1. (010) HgCdSe2 surface (space group Pmn21), outermost layer half a layer of HgSe, subsurface HgSe, from the bulk band edges: HSE06 conduction band minimum below the vacuum level 5.29 eV
2. La3ZnGaSe7 (space group P63), substitutional nitrogen impurity at the selenium site, 2b position, (x, y, z) = (1/3, 2/3, 0.21), growth chemical potentials giving the defect its lowest E_form: r²SCAN+rVV10 with HSE06 band edges E_form at the VBM (q = 0) 3.06 eV, E_form at the VBM (q = -1) 3.09 eV
3. (001) Pr3SbO7 surface (space group Cmcm), outermost layer 2 O, subsurface PrSb, from the bulk band edges: r2SCAN (remark: 4f levels left out) ionization energy 5.91 eV
4. (110) silicon ditelluride surface (space group I-42d), outermost layer SiTe2, subsurface SiTe2: r²SCAN+rVV10 surface energy σ 0.54 J/m2